Formula  Space group  System  Functional  Remark  Result  measured
Ca3Gd4O9  R3, #146  bismuth replacing calcium (site 3 of 3), 1 in 6  HSE  -  computed maximum gap around the Fermi energy 1.779 eV; computed highest occupied to lowest unoccupied eigenvalue gap 1.656 eV; net spin magnetic moment per cell 57 μ_B; highest spin magnetic moment among all atomic sites 6.925 μ_B  -
CdHg2S3  C2, #5  neutral copper interstitial, 24-atom cell  HSE06+D3(BJ)  -  computed maximum gap around the Fermi energy 1.045 eV; computed highest occupied to lowest unoccupied eigenvalue gap 0.000 eV  -
Li2AgInCl6  R3, #146  -  PBE0  -  computed maximum gap around the Fermi energy 4.570 eV; computed highest occupied to lowest unoccupied eigenvalue gap 4.570 eV  -
ordered Sn0.4Ge0.2Si0.4  P-1, #2  indium replacing germanium, 1 in 6  TASK  doubtful: the k-points may have missed a band edge, or a crossing of bands  computed maximum gap around the Fermi energy 0.331 eV  -
Mg2SiO4  Cmc21, #36  -  DD-RSH-CAM  -  computed maximum gap around the Fermi energy 9.000 eV; computed highest occupied to lowest unoccupied eigenvalue gap 9.000 eV  Mg2SiO4 (forsterite, Pnma): band gap = 8.7 eV (300 K, normal-incidence specular reflectance)
ordered SnS0.5Se0.5  R3m, #160  gallium replacing tin (next to 3 S), 1 in 14  HSE  -  computed maximum gap around the Fermi energy 0.365 eV; computed highest occupied to lowest unoccupied eigenvalue gap 0.000 eV  -
ordered W0.25Mo0.75S1.75Se0.25  Cm, #8  neutral sulfur vacancy (site 6 of 7), 24-atom cell  optB88-vdW  -  computed maximum gap around the Fermi energy 0.288 eV; computed highest occupied to lowest unoccupied eigenvalue gap 0.288 eV  -
PbC2N2S2  C2/c  neutral N-on-C antisite, 28-atom cell  DD-RSH-CAM  -  computed maximum gap around the Fermi energy 2.488 eV; computed highest occupied to lowest unoccupied eigenvalue gap 2.488 eV; net spin magnetic moment per cell 1 μ_B; highest spin magnetic moment among all atomic sites 0.740 μ_B  -